DFT results

r2SCAN meta-GGA gives cubic Os₂TaSi [Fm3̄m, No. 225] a net magnetic moment μ of 0.00 μB/atom.

r2SCAN meta-GGA predicts that orthorhombic Sr₂Zn₃In₅ [Ibam, No. 72] has a net magnetic moment μ of 0.00 μB/atom.

HSEsol gives La2GaAlO6 [R-3] an E_form of -3.23 eV/atom.

r2SCAN+rVV10 gives K2Cd3Te4 [Pnma] a bulk modulus K of 22 GPa.